Computed values

Sr2ZnCd3Ge2Si2 (C2, No. 5) by PET-OMAD-S (machine-learned potential) => maximum phonon frequency at Γ (simulation cell) 334.8 cm-1
RhAsSe (Pmn21) by PBEsol => maximum phonon frequency at Γ (simulation cell) 285.6 cm-1
CaIn2Sb (C2/m, No. 12) by PET-OMat-S (machine-learned potential) => maximum phonon frequency at Γ (simulation cell) 167.4 cm-1
strontium hafnate (C2/m, No. 12) by r²SCAN+D3(BJ)-ATM => maximum phonon frequency at Γ (simulation cell) 665.0 cm-1